[DFT-r2SCAN] rhombohedral LaGaO3 (R-3c), +3.6% biaxial strain in the (0001) plane: out-of-plane strain ε_⊥ for the (0001) orientation = -2.110 %
[r²SCAN+SOC] BaCu4As2 (Cmmm): average DOS within approximately ±0.2 eV of the Fermi level = 0.377 states/eV per atom